* Ca1 O2 (I4/mmm): HSE06 with spin-orbit coupling SOC-included electronic gap at the HSE06 level 5.07 eV, HSE06 topological band gap 0.00 eV